Computed values

Mn1 O4 Pb1 (space group I4_1md) / r²SCAN+U / net spin moment 0.00 Bohr magnetons per atom
Cu2 Na2 O11 Si4 (space group P-1) / DFT-PBE / net spin moment 0.00 Bohr magnetons per atom
Mg4AsPN6 (space group Cm) / DFT (r2SCAN) / net spin moment 0.00 Bohr magnetons per atom
Pt5HgP (space group P4/mmm) / DFT (r2SCAN) / net spin moment 0.00 Bohr magnetons per atom
CsPdAgAs2 (space group P21/m) / DFT (r2SCAN) / net spin moment 0.00 Bohr magnetons per atom
Al2 Be2 C3 Mg1 (space group P-3m1) / DFT (r2SCAN) / net spin moment 0.00 Bohr magnetons per atom
Al2 Ga2 Nd1 (space group I4/mmm) / DFT (r2SCAN) (remark: 4f moments left out) / net spin moment 0.00 Bohr magnetons per atom
BeF2 (space group P6322) / DFT (r2SCAN) / net spin moment 0.00 Bohr magnetons per atom
F2 O1 Ru1 (space group Cmc2_1) / r²SCAN+rVV10 / net spin moment 0.00 Bohr magnetons per atom
Br1 N1 Ta1 (space group P2_1/m) / r²SCAN+rVV10 / net spin moment 0.00 Bohr magnetons per atom
Ba1 H2 Si1 (space group Pnma) / r²SCAN+rVV10 / net spin moment 0.00 Bohr magnetons per atom
CsCrCl3 (space group C2221) / r²SCAN+rVV10 / net spin moment 0.00 Bohr magnetons per atom
Mn1 Os4 Ti2 V1 (space group P4/mmm) / DFT (r2SCAN) / net spin moment 0.49 Bohr magnetons per atom
Al1 H1 Pb1 Sr1 (space group R-3m) / r²SCANh / net spin moment 0.00 Bohr magnetons per atom
Mg1 N2 Ti1 (space group R-3m) / r²SCANh / net spin moment 0.00 Bohr magnetons per atom
Na2SrRu12O24 (space group I4/m) / DFT (r2SCAN) / net spin moment 0.08 Bohr magnetons per atom
LaIrH6 (space group F-43m) / DFT (r2SCAN) / net spin moment 0.00 Bohr magnetons per atom
manganese(III) arsenate (space group C2/c) / r²SCAN+U / net spin moment 0.00 Bohr magnetons per atom
BiN (space group P4/nmm) / r²SCAN+D4 / net spin moment 0.00 Bohr magnetons per atom
Cu1 Ni1 S4 (space group P2/m) / DFT-PBE / net spin moment 0.00 Bohr magnetons per atom
Ca1 Hg1 O2 (space group R-3m) / r²SCANh / net spin moment 0.00 Bohr magnetons per atom
Al3 Ta2 Zn1 (space group P6_3/mmc) / DFT (r2SCAN) / net spin moment 0.00 Bohr magnetons per atom
O9 Ti7 (space group C2/m) / r²SCAN+U / net spin moment 0.00 Bohr magnetons per atom
iron oxyfluoride (space group P4_2/m) / r²SCAN+U / net spin moment 0.00 Bohr magnetons per atom
H1 Mg2 Pd1 (space group I4/mcm) / DFT-PBE / net spin moment 0.00 Bohr magnetons per atom
C2 Fe3 Mn4 Zn1 (space group Pmmm) / DFT (r2SCAN) / net spin moment 1.18 Bohr magnetons per atom
Mg2MnC2 (space group P-3m1) / r²SCAN+rVV10 / net spin moment 0.43 Bohr magnetons per atom
YCrF6 (space group R-3) / DFT (r2SCAN) / net spin moment 0.00 Bohr magnetons per atom
Au1 Br1 Cs6 O2 (space group P-6m2) / DFT (r2SCAN) / net spin moment 0.00 Bohr magnetons per atom
BaFe(CO3)2 (space group R-3) / DFT (r2SCAN) / net spin moment 0.00 Bohr magnetons per atom
Fe1 Li1 Mn1 O3 (space group C222_1) / r²SCAN+U / net spin moment 0.00 Bohr magnetons per atom
Ba1 Ca1 Mg1 Te3 (space group Cmcm) / HSEsol / net spin moment 0.00 Bohr magnetons per atom